Computed values

| Formula | Space group | System | Theory | Average volume per atom [A^3/atom] |
|---|---|---|---|---|
| ordered Ga₀.₆₂₅Al₀.₃₇₅P | Amm2 | -1% axial strain in the [001] direction | GFN1-xTB (tight binding) | 22.0 |
| Ba2Al2O5 | P4/mmm | - | MACE-MPA-0 (machine-learned potential) | 13.8 |